Crystal & Case & Functional & Remark & Result \\
\hline
reaction of VOCl3 with HI to form VOCl2I and HCl in the gas phase & - & PBE0-D3(BJ)//ωB97X-D3(BJ) & the same calculation in ωB97M-V missed its lab check on transition metals' reaction enthalpies & reaction enthalpy at 298 K -1.7 kJ/mol \\
gas-phase ligand-exchange reaction SnHCl + AlH3 → SnH2 + AlH2Cl & - & r2SCAN-D4//ωB97X-D3(BJ) & not checked against measurements & reaction enthalpy at 298 K -26.9 kJ/mol \\
the gas-phase reaction Al(CH3)3 + B(OH)(OSiH3)2 → Al(OB(OSiH3)2)(CH3)2 + CH4 & second reactant: a molecular model of boron's hydroxyl; surface modeled: silica & CCSD(T)//ωB97X-D3(BJ) & not checked against measurements; the new group bends back onto the metal, which a surface may not allow & reaction enthalpy at 298 K -179.2 kJ/mol \\
the gas-phase ligand exchange TiF4 + BBr3 → TiBrF3 + BBr2F & - & ωB97M-V//ωB97X-D3(BJ) & not checked against measurements & reaction enthalpy at 298 K -40.1 kJ/mol; Gibbs energy of reaction at 100 °C and 1 bar -47.7 kJ/mol; Gibbs energy of reaction at 200 °C and 1 bar -49.7 kJ/mol; Gibbs energy of reaction at 300 °C and 1 bar -51.6 kJ/mol; Gibbs energy of reaction at 400 °C and 1 bar -53.5 kJ/mol \\
gas-phase ligand-exchange reaction SiBr3CH3 + Al(CH3)3 → SiBr2(CH3)2 + Al(CH3)2Br & - & r2SCAN-D4//ωB97X-D3(BJ) & not checked against measurements & reaction enthalpy at 298 K -96.9 kJ/mol \\
reaction of RuCl4 with N2H4 to form Ru(NH2NH)Cl3 and HCl in the gas phase & - & CCSD(T)//ωB97X-D3(BJ) & the same calculation in ωB97M-V missed its lab check on transition metals' reaction enthalpies; a ground state's spin is unsure; a large T1 diagnostic & reaction enthalpy at 298 K -79.4 kJ/mol \\
gas-phase ligand-exchange reaction RuCl4 + SiH2Cl2 → RuHCl3 + SiHCl3 & - & ωB97M-V//ωB97X-D3(BJ) & not checked against measurements; a ground state's spin is unsure & reaction enthalpy at 298 K -81.4 kJ/mol; Gibbs energy of reaction at 100 °C and 1 bar -83.5 kJ/mol; Gibbs energy of reaction at 200 °C and 1 bar -84.6 kJ/mol; Gibbs energy of reaction at 300 °C and 1 bar -85.7 kJ/mol; Gibbs energy of reaction at 400 °C and 1 bar -86.9 kJ/mol \\
reaction of In(CH3)I2 with HI to form InI3 and CH4 in the gas phase & - & PW6B95-D3(BJ)//ωB97X-D3(BJ) & - & reaction enthalpy at 298 K -148.5 kJ/mol \\
Si(CH2)(CH3)3 + HF abstraction channel of the gas-phase F + Si(CH3)4 reaction & - & PBE0-D3(BJ)//ωB97X-D3(BJ) & - & reaction enthalpy at 298 K -137.2 kJ/mol \\
the gas-phase protolysis RuO(OH)F3 + H2O → RuO(OH)2F2 + HF & - & PBE0-D3(BJ)//ωB97X-D3(BJ) & the same calculation in ωB97M-V missed its lab check on transition metals' reaction enthalpies & reaction enthalpy at 298 K -31.3 kJ/mol \\
bimolecular gas-phase insertion step SiHCl + BCl3 → BCl2SiHCl2 & - & ωB97M-V//ωB97X-D3(BJ) & - & reaction enthalpy at 298 K -182.4 kJ/mol; Gibbs energy of reaction at 100 °C and 1 bar -127.4 kJ/mol; Gibbs energy of reaction at 200 °C and 1 bar -111.9 kJ/mol; Gibbs energy of reaction at 300 °C and 1 bar -96.3 kJ/mol; Gibbs energy of reaction at 400 °C and 1 bar -80.9 kJ/mol \\
gas-phase protolysis Ru(CH3)Cp(CO)2 + HI → Ru(CH3)I(CO)2 + CpH & - & ωB97M-V//ωB97X-D3(BJ) & this method missed its lab check on transition metals' reaction enthalpies & reaction enthalpy at 298 K 108.2 kJ/mol; Gibbs energy of reaction at 100 °C and 1 bar 88.4 kJ/mol; Gibbs energy of reaction at 200 °C and 1 bar 83.4 kJ/mol; Gibbs energy of reaction at 300 °C and 1 bar 78.5 kJ/mol; Gibbs energy of reaction at 400 °C and 1 bar 73.9 kJ/mol \\